First-principles data

Compound & Symmetry & Case & Functional & Remark & Result \\
\hline
quartz (silicon dioxide) & P3$_2$21 & oxygen self-interstitial adjacent to an oxygen self-interstitial, charge -1, spin 1/2, about C1 symmetry, nucleus: O with 1 O at 1.31 Å and 1 Si at 2.03 Å, part of the defect and with the most spin & r²SCAN on HSE06 geometries & in a test radical the isotropic part was over 25% off the all-electron value & ¹⁷O isotropic hyperfine coupling constant -68.7 MHz; anisotropic part b of the ¹⁷O hyperfine interaction (A∥ = a$_{iso}$ + 2b) -89.6 MHz \\
m-hafnium dioxide & - & scandium at the hafnium position, charge 0, spin 1/2, about C1 symmetry, nucleus: O with 3 Hf at 2.04 to 2.19 Å, 2.7 Å from the atom with the most spin & HSE & a lower, rearranged state exists & ¹⁷O isotropic hyperfine coupling constant -10.8 MHz; anisotropic part b of the ¹⁷O hyperfine interaction (A∥ = a$_{iso}$ + 2b) -9.67 MHz; Voronoi spin population of the atom 0.054 electrons; PAW-sphere s spin population of the atom 0.002 electrons; atomic p spin population ρ$_p$ (PAW sphere) 0.050 electrons \\
sapphire (aluminium oxide) & - & nitrogen at the oxygen position, charge 0, spin 1/2, about C2 symmetry, nucleus: O with 4 Al at 1.85 to 1.97 Å, 2.86 Å from the atom with the most spin, mean of 2 alike & HSE & - & ¹⁷O isotropic hyperfine coupling constant -0.52 MHz; anisotropic part b of the ¹⁷O hyperfine interaction (A∥ = a$_{iso}$ + 2b) -0.93 MHz; quadrupolar coupling constant χ of oxygen-17 2.48 MHz; quadrupolar asymmetry parameter η$_Q$ 0.41; Voronoi spin population of the atom 0.003 electrons; atomic p spin population ρ$_p$ (PAW sphere) 0.003 electrons \\
InGaZnO$_4$ (IGZO) & P2/m & cobalt at the gallium position, Ga and Zn ordered in rows, charge +1, spin 3/2, about Cs symmetry, nucleus: O with 1 Co at 1.86 Å, 2 Zn at 2.01 Å and 1 Ga at 2.16 Å, 1.86 Å from the atom with the most spin & PBEsol on HSE06 geometries & the ground state is unsure & ¹⁷O isotropic hyperfine coupling constant -13.5 MHz; anisotropic part b of the ¹⁷O hyperfine interaction (A∥ = a$_{iso}$ + 2b) 5.40 MHz; Voronoi spin population of the atom 0.188 electrons \\
HfZrO$_4$ (HZO) & Pc & iron at the hafnium position, polar orthorhombic phase, Hf and Zr in alternate (001) planes, charge -1, spin 5/2, about C1 symmetry, nucleus: O with 1 Fe at 2.01 Å and 2 Zr at 2.02 to 2.15 Å, 2.01 Å from the atom with the most spin & PBEsol on HSE06 geometries & - & ¹⁷O isotropic hyperfine coupling constant -11.6 MHz; anisotropic part b of the ¹⁷O hyperfine interaction (A∥ = a$_{iso}$ + 2b) -3.10 MHz; quadrupolar coupling constant χ of oxygen-17 -2.10 MHz; Voronoi spin population of the atom 0.157 electrons \\
bixbyite indium sesquioxide & - & calcium at the indium position, charge 0, spin 1/2, on the In site with 6 O at a mean 2.18 Å, about C1 symmetry, nucleus: O with 4 In at 2.12 to 2.25 Å, 2.71 Å from the atom with the most spin & DD-PBE0 on HSE06 geometries & a lower, rearranged state exists & ¹⁷O isotropic hyperfine coupling constant -7.40 MHz; anisotropic part b of the ¹⁷O hyperfine interaction (A∥ = a$_{iso}$ + 2b) -16.2 MHz; quadrupolar coupling constant χ of oxygen-17 -2.61 MHz; Voronoi spin population of the atom 0.091 electrons \\
baddeleyite (zirconium oxide) & - & copper at the zirconium position, charge -2, spin 1/2, about C1 symmetry, nucleus: O with 1 Cu at 2.10 Å and 3 Zr at 2.14 to 2.26 Å, 2.1 Å from the atom with the most spin & r²SCAN on HSE06 geometries & in a test radical the isotropic part was over 25% off the all-electron value & ¹⁷O isotropic hyperfine coupling constant -46.5 MHz; anisotropic part b of the ¹⁷O hyperfine interaction (A∥ = a$_{iso}$ + 2b) -14.3 MHz \\
anatase TiO2 & I41/amd & N on O's site, charge 0, spin 1/2, about C2v symmetry, nucleus: O with 3 Ti at 1.92 to 2.00 Å, 4.07 Å from the atom with the most spin & DD-PBE0 on HSE06 geometries & this charge is never the stable one & ¹⁷O isotropic hyperfine coupling constant 1.38 MHz; anisotropic part b of the ¹⁷O hyperfine interaction (A∥ = a$_{iso}$ + 2b) -0.08 MHz; quadrupolar coupling constant χ of oxygen-17 -1.22 MHz; Voronoi spin population of the atom -0.002 electrons \\